Computed values

Within SevenNet-0 (machine-learned potential), Hf₂Sn [P6₃/mmc] is found to have an elastic constant C44 of 15.00 GPa, a Poisson's ratio (Hill average) of 0.426, a longitudinal speed of sound in a polycrystal of 3.342 km/s, a transverse speed of sound in a polycrystal of 1.199 km/s and an elastic Debye temperature of 145.0 K.